First-principles data

Formula, Case, Method, Remark, Result
the aqueous cleavage of the Si-C bond of SiF3-CH2SiH3 (a cluster model of SiC or SiCO) by HF with H3O⁺, "3 further explicit waters, etchant at 1 mol/L, its parts already together, associative path", LC-ωPBE-D3(BJ)/SMD//B3LYP-D4, this method missed its lab check, activation free energy at 25 °C (largest rise from the reactants or any earlier minimum) 153.6 kJ/mol; common logarithm of the transition-state theory (TST) rate per bond per second with 1 molar pre-associated etchant at 25 °C -14.1
reaction of the HF2⁻ anion with SiF3–OSi(OH)3 (model compound for SiO2) that cleaves the Si–O linkage in water, "microsolvated by 6 extra waters, 1 mol/L etchant, associative route", PBE0-D3(BJ)/SMD//B3LYP-D4, this method missed its lab check, "Δ‡G at 25 °C (greatest increase from the reactants or any preceding local minimum, counting those off the path) 27.1 kJ/mol; base-10 logarithm of the per-bond Eyring rate in s⁻¹ at 25 °C and an etchant concentration of 1 mol L⁻¹ 8.0"
the aqueous cleavage of the Si-N bond of SiF3-N(SiH3)2 (a cluster model of silicon nitride) by H2O2 (keeping its O-O bond), "3 further explicit waters, etchant at 1 mol/L, a second alternative to the lowest path found, associative path", ωB97M-V/SMD//B3LYP-D4, this method missed its lab check; ωB97M-V's Si-N barriers are far below those from measured etch rates, activation free energy at 25 °C (largest rise from the reactants or any earlier minimum) 55.0 kJ/mol
bond-cleaving attack of F⁻ in water on the Zr–N bond of ZrF3-NH2 (a model cluster for an oxidized Zr nitride surface), "microsolvated by 3 extra waters, 1 mol/L etchant, metal binds the entering ligand first", DLPNO-CCSD(T)/CBS//B3LYP-D4 plus ωB97M-V/SMD solvation, "this method missed its lab check; the metal has fewer neighbors than in many solids, so may react far more easily than its film; the metal may hold too few waters; ωB97M-V's barriers on metals are below measured ones", activation free energy at 25 °C (largest rise from the reactants or any earlier minimum) 51.3 kJ/mol; base-10 logarithm of the per-bond Eyring rate in s⁻¹ at 25 °C and an etchant concentration of 1 mol L⁻¹ 3.8
"reaction SiF3-OHf(OH)3 + HF + H3O⁺ (aqueous Si–O cleavage, Hf silicate cluster model)", "3 additional explicit water molecules, 1 M preassociated etchant, associative pathway", r2SCAN-D4/SMD//B3LYP-D4, "this method missed its lab check; the metal has fewer neighbors than in many solids, so may react far more easily than its film; the metal may hold too few waters; forms with a further bridge, which can be much lower, were left out", activation free energy at 25 °C (largest rise from the reactants or any earlier minimum) 38.7 kJ/mol; common logarithm of the transition-state theory (TST) rate per bond per second with 1 molar pre-associated etchant at 25 °C 6.0
Ge–Si oxidation by HO2⁻(aq) in SiGe modeled as the GeHF2-SiH3 cluster, "explicit solvation by 3 extra waters, 1 molar etchant, oxidation in more than one elementary step", r2SCAN-D4/SMD//B3LYP-D4, this method missed its lab check; counts from a minimum that may not be reached; ωB97M-V's barriers for Ge and SiGe are far above those from measured etch rates, "Δ‡G at 25 °C (greatest increase from the reactants or any preceding local minimum, counting those off the path) 59.9 kJ/mol; base-10 logarithm of the per-bond Eyring rate in s⁻¹ at 25 °C and an etchant concentration of 1 mol L⁻¹ 2.3"
the aqueous cleavage of the Si-Sb bond of Si(OH)3-SbH2 (a cluster model of antimony-doped silicon) by HF2⁻, "3 further explicit waters, etchant at 1 mol/L, associative path", LC-ωPBE-D3(BJ)/SMD//B3LYP-D4, this method missed its lab check, activation free energy at 25 °C (largest rise from the reactants or any earlier minimum) 57.6 kJ/mol; base-10 logarithm of the per-bond Eyring rate in s⁻¹ at 25 °C and an etchant concentration of 1 mol L⁻¹ 2.7
aqueous Ge-Si oxidation by CH3CO3H (SiGe cluster model: Ge(SiH3)(OH)F-SiH3), "explicit solvation by 3 extra waters, 1 molar etchant, oxidation in more than one elementary step", ωB97M-V/SMD//B3LYP-D4, this method missed its lab check; ωB97M-V's barriers for Ge and SiGe are far above those from measured etch rates, "activation free energy at 25 °C (largest rise from the reactants or any earlier minimum) 68.6 kJ/mol; base-10 logarithm of the per-bond Eyring rate in s⁻¹ at 25 °C and an etchant concentration of 1 mol L⁻¹ 0.8; log10 of the bimolecular Eyring rate constant per bond (L mol⁻¹ s⁻¹, 25 °C, dilute limit) 0.8"
wet-etch acid hydrolysis of the Si-O bond of Si(CF3)(OH)2-OSiH3 by H3O⁺ in water (cluster model of a low-κ film or silane monolayer), "3 extra explicit H2O, [etchant] = 1 M, associative alternative to the lowest pathway found", r2SCAN-D4/SMD//B3LYP-D4, "this method missed its lab check; probably too high, as the hydronium must stay beside the bond", activation free energy at 25 °C (largest rise from the reactants or any earlier minimum) 80.9 kJ/mol
"AlF2(H2O)-NHAl(OH)2(H2O) + H2O2(aq) Al-N bond-cleavage step without O-O scission, on a cluster model of AlN", "microsolvated by 3 extra waters, 1 mol/L etchant, metal binds the entering ligand first", LC-ωPBE-D3(BJ)/SMD//B3LYP-D4, "this method missed its lab check; the metal has fewer neighbors than in many solids, so may react far more easily than its film; the metal may hold too few waters; ωB97M-V's barriers on metals are below measured ones; forms with a further bridge, which can be much lower, were left out", activation free energy at 25 °C (largest rise from the reactants or any earlier minimum) 64.6 kJ/mol; base-10 logarithm of the per-bond Eyring rate in s⁻¹ at 25 °C and an etchant concentration of 1 mol L⁻¹ 1.5
neutral hydrolysis of the Si-O bond of Si(CH2CH2CF3)(OH)2-OSiH3 in water (cluster model of a low-k film or silane monolayer), "pure water, 3 explicit water molecules added, via the associative pathway", r2SCAN-D4/SMD//B3LYP-D4, this method missed its lab check, activation free energy at 25 °C (largest rise from the reactants or any earlier minimum) 89.8 kJ/mol; log10 of the Eyring rate constant per bond (s⁻¹) in pure water at 25 °C -2.9
reaction of HF with WO2(OH)–OWO2OH (model compound for WO3) that cleaves the W–O linkage in aqueous solution, "microsolvated by 2 extra waters, 1 mol/L etchant, metal binds the entering ligand first", LC-ωPBE-D3(BJ)/SMD//B3LYP-D4, "this method missed its lab check; a lower path may exist; rough, as its top isn't a saddle; the metal has fewer neighbors than in many solids, so may react far more easily than its film; the metal may hold too few waters; ωB97M-V's barriers on metals are below measured ones; forms with a further bridge, which can be much lower, were left out", activation free energy at 25 °C (largest rise from the reactants or any earlier minimum) 45.7 kJ/mol; base-10 logarithm of the per-bond Eyring rate in s⁻¹ at 25 °C and an etchant concentration of 1 mol L⁻¹ 4.8
"wet-etch step in which aqueous NH2OH, reacting through its O, breaks the Zr-O bond of Zr(OH)3-OZr(OH)3 (cluster model for ZrO2)", "microsolvated by 3 extra waters, 1 mol/L etchant, metal binds the entering ligand first", LC-ωPBE-D3(BJ)/SMD//B3LYP-D4, "this method missed its lab check; the metal has fewer neighbors than in many solids, so may react far more easily than its film; the metal may hold too few waters; ωB97M-V's barriers on metals are below measured ones; forms with a further bridge, which can be much lower, were left out", activation free energy at 25 °C (largest rise from the reactants or any earlier minimum) 50.7 kJ/mol; base-10 logarithm of the per-bond Eyring rate in s⁻¹ at 25 °C and an etchant concentration of 1 mol L⁻¹ 3.9
the aqueous cleavage of the Si-P bond of SiH2(OH)-PH2 (a cluster model of phosphorus-doped silicon) by HF with H3O⁺, "3 further explicit waters, etchant at 1 mol/L, its parts already together, an alternative to the lowest path found, direct path with no adduct", DLPNO-CCSD(T)/CBS//B3LYP-D4 plus ωB97M-V/SMD solvation, "this method missed its lab check; rough, as a constrained structure stands in for a saddle", activation free energy at 25 °C (largest rise from the reactants or any earlier minimum) 78.6 kJ/mol
Si-O bond-breaking step in the wet etch of Si(OSiH3)(CH3)2-OSiH3 (low-k organosilicate glass cluster model) by aqueous F⁻ with NH4⁺, "3 additional explicit water molecules, 1 M preassociated etchant, associative pathway", ωB97M-V/C-PCM//B3LYP-D4, this method missed its lab check, activation free energy at 25 °C (largest rise from the reactants or any earlier minimum) 79.3 kJ/mol; common logarithm of the transition-state theory (TST) rate per bond per second with 1 molar pre-associated etchant at 25 °C -1.1
HF-induced Si–N bond scission at the SiF2-NH unit of the silicon nitride model ring SiF2NH(SiH2NH) in water, "microsolvated by 3 extra waters, 1 mol/L etchant, associative route", ωB97M-V/C-PCM//B3LYP-D4, this method missed its lab check; ωB97M-V's Si-N barriers are far below those from measured etch rates, activation free energy at 25 °C (largest rise from the reactants or any earlier minimum) 37.2 kJ/mol; base-10 logarithm of the per-bond Eyring rate in s⁻¹ at 25 °C and an etchant concentration of 1 mol L⁻¹ 6.3
Si-O bond cleavage of cluster Si(OSiH3)(OH)2-OH (modelling SiO2) by aqueous OH⁻, "microsolvated by 3 extra waters, 1 mol/L etchant, associative route", ωB97M-V/SMD//B3LYP-D4, this method missed its lab check, "activation free energy at 25 °C (largest rise from the reactants or any earlier minimum) 53.9 kJ/mol; base-10 logarithm of the per-bond Eyring rate in s⁻¹ at 25 °C and an etchant concentration of 1 mol L⁻¹ 3.3; log10 of the bimolecular Eyring rate constant per bond (L mol⁻¹ s⁻¹, 25 °C, dilute limit) 6.2"
reaction of HF with Al(OH)F(H2O)–NHAl(OH)2(H2O) (model compound for AlN) that cleaves the Al–N linkage in aqueous solution, "microsolvated by 3 extra waters, 1 mol/L etchant, metal binds the entering ligand first", PBE0-D3(BJ)/SMD//B3LYP-D4, "this method missed its lab check; the metal has fewer neighbors than in many solids, so may react far more easily than its film; the metal may hold too few waters; ωB97M-V's barriers on metals are below measured ones; forms with a further bridge, which can be much lower, were left out", activation free energy at 25 °C (largest rise from the reactants or any earlier minimum) 54.5 kJ/mol; base-10 logarithm of the per-bond Eyring rate in s⁻¹ at 25 °C and an etchant concentration of 1 mol L⁻¹ 3.2
the aqueous cleavage of the Si-Si bond of SiH(OSiH3)2-SiH3 (a cluster model of silicon's native oxide) by acid hydrolysis with H3O⁺, "3 further explicit waters, etchant at 1 mol/L, direct path with no adduct", LC-ωPBE-D3(BJ)/SMD//B3LYP-D4, "this method missed its lab check; probably too high, as the hydronium must stay beside the bond", activation free energy at 25 °C (largest rise from the reactants or any earlier minimum) 168.9 kJ/mol; base-10 logarithm of the per-bond Eyring rate in s⁻¹ at 25 °C and an etchant concentration of 1 mol L⁻¹ -16.8
"aqueous MoO2(OH)-OMoO2OH + F⁻ reaction (Mo–O cleavage, MoO3 cluster model)", "+2 explicit H₂O, c(etchant) = 1 mol/L, metal first coordinates the entering group, alternative to the most favorable path found", PBE0-D3(BJ)/SMD//B3LYP-D4, "this method missed its lab check; the metal has fewer neighbors than in many solids, so may react far more easily than its film; the metal may hold too few waters; ωB97M-V's barriers on metals are below measured ones; forms with a further bridge, which can be much lower, were left out", activation free energy at 25 °C (largest rise from the reactants or any earlier minimum) 41.4 kJ/mol
aqueous-phase Si-N cleavage by HF + H3PO4 in SiH(OH)2-NHSiH3 (SiN cluster model), "3 additional explicit water molecules, 1 M preassociated etchant, associative pathway", r2SCAN-D4/SMD//B3LYP-D4, this method missed its lab check; ωB97M-V's Si-N barriers are far below those from measured etch rates, activation free energy at 25 °C (largest rise from the reactants or any earlier minimum) 30.9 kJ/mol; common logarithm of the transition-state theory (TST) rate per bond per second with 1 molar pre-associated etchant at 25 °C 7.4
F⁻-assisted Ge–Si bond oxidation by H2O2 in water for the Ge(SiH3)3-SiH3 cluster model of SiGe, stepwise oxidation by 1 molar preassociated etchant with 3 added explicit waters, r2SCAN-D4/SMD//B3LYP-D4, this method missed its lab check; ωB97M-V's barriers for Ge and SiGe are far above those from measured etch rates, activation free energy at 25 °C (largest rise from the reactants or any earlier minimum) 58.0 kJ/mol; common logarithm of the transition-state theory (TST) rate per bond per second with 1 molar pre-associated etchant at 25 °C 2.6
hydrolytic Si–H bond scission in Si(SiH3)2(OH)–H promoted by the acid H3O⁺ in aqueous solution (silicon cluster model), "reactants plus 3 explicit H2O, etchant conc. 1 M, direct non-adduct route", r2SCAN-D4/SMD//B3LYP-D4, "this method missed its lab check; probably too high, as the hydronium must stay beside the bond", activation free energy at 25 °C (largest rise from the reactants or any earlier minimum) 98.3 kJ/mol; base-10 logarithm of the per-bond Eyring rate in s⁻¹ at 25 °C and an etchant concentration of 1 mol L⁻¹ -4.4
reaction of H3PO4 with Si(OH)2F–OSiH3 (model compound for SiO2) that cleaves the Si–O linkage in aqueous solution, "no additional explicit waters, 1 M etchant, associative pathway", DLPNO-CCSD(T)/CBS//B3LYP-D4 plus ωB97M-V/SMD solvation, this method missed its lab check, activation free energy at 25 °C (largest rise from the reactants or any earlier minimum) 67.4 kJ/mol; base-10 logarithm of the per-bond Eyring rate in s⁻¹ at 25 °C and an etchant concentration of 1 mol L⁻¹ 1.0
the aqueous cleavage of the Si-O bond of Si(OH)3-OH by acid hydrolysis with H3O⁺, "6 further explicit waters, etchant at 1 mol/L, an alternative to the lowest path found, associative path", LC-ωPBE-D3(BJ)/SMD//B3LYP-D4, "this method missed its lab check; probably too high, as the hydronium must stay beside the bond", activation free energy at 25 °C (largest rise from the reactants or any earlier minimum) 68.9 kJ/mol
the aqueous cleavage of the Si-O bond of SiF3-OSn(OH)3 (a cluster model of a silicate of Sn) by acid hydrolysis with H3O⁺, "3 further explicit waters, etchant at 1 mol/L, an alternative to the lowest path found, associative path", ωB97M-V/SMD//B3LYP-D4, "this method missed its lab check; the metal has fewer neighbors than in many solids, so may react far more easily than its film; the metal may hold too few waters; forms with a further bridge, which can be much lower, were left out", activation free energy at 25 °C (largest rise from the reactants or any earlier minimum) 46.5 kJ/mol
"bond-breaking attack by aqueous HF, with HCl present, on the Si–O bond of the low-k SiOCH model cluster Si(CH3)(OH)2–OSi(OH)3", "3 additional explicit water molecules, 1 M preassociated etchant, associative pathway", LC-ωPBE-D3(BJ)/SMD//B3LYP-D4, this method missed its lab check, activation free energy at 25 °C (largest rise from the reactants or any earlier minimum) 48.5 kJ/mol; common logarithm of the transition-state theory (TST) rate per bond per second with 1 molar pre-associated etchant at 25 °C 4.3
the aqueous cleavage of the Si-O bond of Si(CH3)2(OH)-OH (a cluster model of a low-k organosilicate) by water (helped by H3PO4), "3 further explicit waters, etchant at 1 mol/L, an alternative to the lowest path found, associative path", r2SCAN-D4/SMD//B3LYP-D4, this method missed its lab check, activation free energy at 25 °C (largest rise from the reactants or any earlier minimum) 82.5 kJ/mol
aqueous cleavage of the Si-O bond of Si(OH)3-OGe(OH)3 (a cluster model of SiGe's oxide) by two HF, "3 additional explicit water molecules, 1 M preassociated etchant, associative pathway", LC-ωPBE-D3(BJ)/SMD//B3LYP-D4, this method missed its lab check; a lower path may exist, activation free energy at 25 °C (largest rise from the reactants or any earlier minimum) 56.5 kJ/mol; common logarithm of the transition-state theory (TST) rate per bond per second with 1 molar pre-associated etchant at 25 °C 2.9
the aqueous cleavage of the Sn-O bond of Sn(OH)-OSnOH (a cluster model of SnO) by H3PO4, "3 further explicit waters, etchant at 1 mol/L, a path on which the metal first binds the new group", LC-ωPBE-D3(BJ)/SMD//B3LYP-D4, "this method missed its lab check; rough, as its top isn't a saddle; the metal has fewer neighbors than in many solids, so may react far more easily than its film; the metal may hold too few waters; ωB97M-V's barriers on metals are below measured ones; forms with a further bridge, which can be much lower, were left out", activation free energy at 25 °C (largest rise from the reactants or any earlier minimum) 26.9 kJ/mol; base-10 logarithm of the per-bond Eyring rate in s⁻¹ at 25 °C and an etchant concentration of 1 mol L⁻¹ 8.1
the aqueous oxidation of the Ge-Ge bond of GeH(GeH3)2-GeH3 (a cluster model of germanium) by H2O2 with HCl, "3 further explicit waters, etchant at 1 mol/L, its parts already together, one-step oxidation", LC-ωPBE-D3(BJ)/SMD//B3LYP-D4, this method missed its lab check; ωB97M-V's barriers for Ge and SiGe are far above those from measured etch rates, activation free energy at 25 °C (largest rise from the reactants or any earlier minimum) 179.0 kJ/mol; common logarithm of the transition-state theory (TST) rate per bond per second with 1 molar pre-associated etchant at 25 °C -18.6
oxidation of the Si–Si bond in the silicon cluster model SiH2(SiH3)-SiH3 by HO2⁻ in aqueous solution, "4 additional explicit water molecules, 1 M etchant, stepwise oxidation, alternative to the lowest pathway found", PBE0-D3(BJ)/SMD//B3LYP-D4, this method missed its lab check, activation free energy at 25 °C (largest rise from the reactants or any earlier minimum) 57.3 kJ/mol